transition-state theory with Eckart tunneling on ωB97M-V//ωB97X-D3(BJ) run on gas-phase conversion of TiBr₂I₂ to TiBrI₃ via protonolysis by HI with release of HBr (remark: this method missed its lab check on rates) finished: log10(k∞/k_coll) at 100 °C = -14.0, log10(k∞/k_coll) at 200 °C = -11.8, log10(k∞/k_coll) at 300 °C = -10.3, log10(k∞/k_coll) at 400 °C = -9.3
r2SCAN run on an extra Ag atom in amorphous Si4O5N2, charge +1, mean over cells (remark: not checked against measurements; a learned potential made the glass) finished: Em (10 Å, from lowest-energy site) = 0.94 eV
r²SCAN with a full core hole run on amorphous multicomponent oxide with In, Ga and Zn cations in a mole ratio of 5:1:6, O atom (of a hydroxyl; neighbours In at 2.19 Å (which has 5 O), In at 2.19 Å (6 O), In at 2.25 Å (5 O); H at 0.969 Å; 0.97 Å from the defect) at interstitial H (charge +1; as a hydroxyl; nearest metals In at 2.5 Å, In at 2.6 Å, In at 2.7 Å, Ga at 2.7 Å and Zn at 3.0 Å), broadening width 1 eV, energies corrected to reproduce the experimental peak in ZnO (remark: not checked against measurements; a learned potential made the glass) finished: σ_peak (O K-edge absorption, 1st of 3 peaks) = 1.73 Mb, O K-edge XANES peak height (absolute cross section, 2nd of 3 peaks) = 0.92 Mb, σ_peak (O K-edge XAS, peak 3 of 3) = 0.78 Mb
r²SCAN+rVV10 run on hydroxylated α-Al2O3(0001), with 15.3 bridging OH per nm², reaction O-H* + [Cu(iPr-amd)]2 → O-Cu2(iPr-amd)* + HiPr-amd (first ligand exchange; iPr-amd = N,N'-diisopropylacetamidinato), 1.37 nm² cell finished: R(H-N) in the transition-state geometry, new bond = 1.08 Å, R(Cu-O) in the transition-state geometry, new bond = 2.44 Å, transition-state interatomic distance of the O–H bond broken in the reaction = 1.71 Å, length of the shortest of 3 scissile Cu–N bonds in the TS geometry = 1.89 Å, TS bond length r(Cu–N), longest of 3 bonds broken in the reaction = 3.12 Å, lower bound on the size of the imaginary frequency along the reaction coordinate at the TS = 83 cm-1
HSE06 run on O-deficient site (V_O) with 2 H added, close to the a-HfO₂/a-SiO₂ interface, z = 0.8 Å into amorphous SiO₂, with z = 0 at interface 1 (remark: one site in one model; the passivant doesn't stay bonded at the defect; an unsure charge correction; this method missed its lab check) finished: +4/+2 trap level above the valence band edge of amorphous HfO₂ = 1.91 eV
r²SCAN+rVV10 run on isolated Mn atom adsorbed on 1L-WS₂ at +3% biaxial strain (remark: may depend on the cell and k-mesh; functionals disagree on its spin) finished: d_min(adatom–S) at the saddle point of the lowest-energy hopping path = 2.52 Å, zTS − z_top(clean) for the lowest-barrier hop = 1.85 Å, Bader partial charge at the lowest-barrier hop's transition state = 0.77 e, adatom local spin magnetic moment, magnitude, by Hirshfeld analysis at the saddle of the minimum-barrier hop = 5.52 Bohr magnetons
RPBE//r²SCAN+rVV10 run on pristine wurtzite ZnO(10-10), reaction WF5* → WF4* + F* (further dissociation; following WF6 → WF5* + F*; the grafted W is bonded to one O of the surface), 1.34 nm² simulation cell (remark: not checked against measurements; the initial surface has a lower form) finished: reaction energy ΔE = 0.06 eV, E_rxn to the product, at the best site located = -1.10 eV
RPBE//r²SCAN+rVV10 run on (111)-oriented bixbyite In₂O₃ with a clean surface, reaction InCl3(py)* + pyridine(g) → InCl3(py)2* (py = pyridine) at a top In atom (originally bonded to 5 O), in-plane supercell area: 1.78 nm2 (remark: not checked against measurements; a state may be metastable) finished: energy change on ligand uptake = -0.29 eV
r²SCAN on r²SCAN+rVV10 geometries run on clean TiN(100) surface, O atom (in C4H10O3P; bonded to P, and to Ti of the surface; one of 2 alike) of reacted BuPO3H2 (split into C4H10O3P (on Ti) and H (on Ti)), adsorbed at a surface density of 0.56 × 10¹⁴ per cm² (remark: other products may be lower) finished: Bader atomic charge q(O) in the electronic ground state = -1.47 e, Q_Bader of O (final state, incl. core-hole charge) = -0.86 e, extra electrons in the adsorbate's Bader volumes with the core hole relative to the ground state (overestimate of charge transfer) = 0.33
r²SCAN-D4//ωB97X-D3(BJ) run on the gas-phase protolysis SiHI2OH + H2O → SiI2(OH)2 + H2 (remark: the same calculation in ωB97M-V missed its lab check on activation energies) finished: enthalpy of activation at 298 K (singlet pathway, from separated reactants) = 113.4 kJ mol⁻¹
HSE06 run on zinc blende GaP, complex of an O substitutional on P and a Mg substitutional on Ga (O_P–Mg_Ga), lowest formation energy configuration for each q (remark: not checked against measurements) finished: formation enthalpy change ΔHf of the defect (q = -1, EF = E_VBM) at -1.5% hydrostatic volumetric strain = -69 meV, formation enthalpy change ΔHf of the defect (q = -1, EF = E_VBM) at +1.5% hydrostatic volumetric strain = 59 meV, ΔEf at -2% biaxial strain in the (001) plane, lowest-energy defect orientation, q = -1, EF = E_VBM = -324 meV, ΔEf at +2% biaxial strain in the (001) plane, lowest-energy defect orientation, q = -1, EF = E_VBM = -119 meV, ΔE_form (-1% strain, uniaxial stress ∥ [110], q = -1, EF at VBM, most stable orientation) = -138 meV, ΔE_form (+1% strain, uniaxial stress ∥ [110], q = -1, EF at VBM, most stable orientation) = -65 meV
r²SCAN+rVV10 run on α-cristobalite SiO₂(101) slab with 4.9 single Si–OH groups per square nanometer of surface, reaction O-Si(NCO)3* + NH3 → O-Si(NCO)2(NH2)* + HNCO (co-reactant's ligand exchange; following O-H* + Si(NCO)4 → O-Si(NCO)3* + HNCO; the grafted Si is bonded to one O of the surface), computational cell spanning 1.63 nm^2 (remark: not checked against measurements; the reference surface relaxed to a lower form) finished: initial-state adsorption energy ΔE_ads (negative if energetically favourable) = -0.74 eV, energy of reaction ΔEr at the most favourable site studied (reactants and products both separated) = 0.10 eV